Calculated properties

Within r2SCAN with half a core hole, an O atom (neighbours Ga at 1.81 Å (which has 4 O), In at 2.11 Å (6 O), In at 2.34 Å (5 O); 3.36 Å from the defect) at an O vacancy (charge +2; the missing O was bonded to 1 Ga and 2 Zn; nearest metals Zn at 2.3 Å, Ga at 2.3 Å, Ga at 3.0 Å, Zn at 3.2 Å and Ga at 3.8 Å) in underdense amorphous InGaZnO₄ of density 5.53 g/cm³ (broadened by 1 eV, energy scale aligned to the experimental peak of ZnO) (remark: such values missed their lab check; a learned potential made the glass; includes a lasting rearrangement of the glass) is found to have an O K-edge absorption onset at a cross section of 0.25 Mb of 531.52 eV, an O K-edge XAS intensity-weighted average energy (IWAE, 528–548 eV) of 538.50 eV, an O K-edge XAS peak position (1st of 3 peaks) of 533.4 eV, an O K-edge XAS peak position (peak 2 of 3) of 537.5 eV and an energy position of peak 3 of 3 in the O K-edge absorption spectrum of 543.6 eV.